## tetragonal intermetallic ScZr4Zn5 (P4/mmm)
r2SCAN results
mean Bader effective charge Q_B of Sc: 1.43 e
mean Bader effective charge Q_B of Zr: 1.09 e
mean Bader effective charge Q_B of Zn: -1.16 e

## cubic KAg7Br12 (potassium silver bromide) (Im-3)
r2SCAN+rVV10 results
saturation magnetisation μ_0M_s: 0.024 T
spin polarization P at the Fermi energy: 0.0 %